Simulation summary

r²SCAN+rVV10 predicts that HfSe2 on Mo0.75W0.25S2 has a binding energy between the layers of 15.6 meV/Å^2, a d_int of 3.44 Å and an interface dipole Δ of -0.00551 eV.
r²SCAN+rVV10 with HSE06 band edges gives a fcc Al (100) contact to cubic BaSe (100), fit 2 (remark: this method failed a lab check: a barrier's change between two metals on one substrate) an n-SBH of 0.775 eV and a p-SBH of 1.89 eV.
HSE06 + spin-orbit coupling predicts that a ZnxCd1−xSe (x = 0.0625)/Hg0.1875Cd0.125Mg0.6875Se heterostructure, pseudomorphic on Zn0.25Cd0.75Se(001) has a conduction band offset (Hg0.1875Cd0.125Mg0.6875Se relative to Zn0.0625Cd0.9375Se) of 0.451 eV, a valence band offset (Zn0.0625Cd0.9375Se relative to Hg0.1875Cd0.125Mg0.6875Se) of 0.435 eV, a calculated band gap of Zn0.0625Cd0.9375Se of 1.39 eV and a calculated band gap of Hg0.1875Cd0.125Mg0.6875Se of 2.28 eV.
r²SCAN+rVV10 with HSE06 band edges gives Ibam Ba2ZnBi2(010) on Fm-3m Cs2ZrCl6(100) a valence band offset (Ba2ZnBi2 relative to Cs2ZrCl6) of 4.78 eV and a conduction band offset (Ba2ZnBi2 relative to Cs2ZrCl6) of -0.110 eV.